When Si substituting for W in trigonal CW2 (P-31m, trigonal) (chemical potentials bounded by the elemental phases or spontaneous vacancy formation, competing compounds not considered) is calculated with PBEsol on r2SCAN geometries (remark: not checked against measurements), the Si impurity formation energy in the W-rich limit, referenced to bulk Si is 1.74 eV and the Si impurity formation energy in the C-rich limit, referenced to bulk Si is 1.64 eV.
We ran r²SCAN on a-C:H (36% H) containing one added Cu atom (for q = 0, averaged over cells with only the lowest-energy site of each counted) (remark: not checked against measurements; the glass is a bond-switching model; the glass settled further in some cells) and found that its dissolution energy relative to bulk Cu is 1.70 eV and its dissolution energy with respect to a free Cu atom is -2.20 eV.